| compound | space group | case | theory | remark | result |
|---|---|---|---|---|---|
| U<sub>2</sub>O<sub>2</sub>Te | No. 139 | neutral point defect Te<sub>i</sub>, 25-atom cell | DFT (PBEsol) | - | maximum change in position of a host atom 1.341 angstrom |
| Zn<sub>2</sub>Se<sub>3</sub>O | No. 224 | - | r2SCAN meta-GGA | - | mean atomic volume 18.3 Å³/atom |
| (110)-oriented Ni<sub>4</sub>Ru surface | No. 87 | 11.9 Å film | r²SCAN+rVV10 | - | electron work function 4.73 eV |
| β-TaNO | - | point defect Zn<sub>Ta</sub>, 1 in 8 | r2SCAN meta-GGA | - | ΔE<sub>sub</sub> 8.06 eV |
| SrIn8 | I4/mmm | neutral Sr-on-In antisite (next to 11 In and 1 Sr), 27-atom cell | HSE06 hybrid DFT | - | density of electronic states g(E) within roughly 0.4 eV on either side of the Fermi level 0.379 states/eV per atom |
| alpha-Sr2VO4 | I4/mmm | - | PBEsol+DMFT | - | max. long-lived d moment (PM state) 0.690 μB; highest instantaneous on-site magnetic moment of the d electrons 1.576 μB; effective mass enhancement 2.126 |
| AlZr<sub>4</sub>As | No. 124 | neutral point defect N<sub>i</sub>, 24-atom cell | HSE06 hybrid DFT | - | density of electronic states g(E) within roughly 0.4 eV on either side of the Fermi level 0.489 states/eV per atom |
| SnPb<sub>5</sub>Te<sub>6</sub> | No. 10 | point defect Se<sub>Te</sub> (site 2 of 4), 1 in 12 | r²SCAN+rVV10 | doubtful: it includes the strain energy of another functional's geometry | ΔE<sub>sub</sub> -0.21 eV |